Simulation summary

Q: What does DFT (PBEsol) give for trigonal Ga2NP (space group P3m1, trigonal) (-0.5% (0001) biaxial strain)?
A: The strain along the (0001) plane normal is 0.229 %.

Task: estimate the PET-OMat-S (machine-learned potential) result for B2 CoFe (space group Pm-3m, cubic) (-1.2% (001) biaxial strain).
Answer: lowest zone-center optical phonon frequency (negative if imaginary) 240.5 cm⁻¹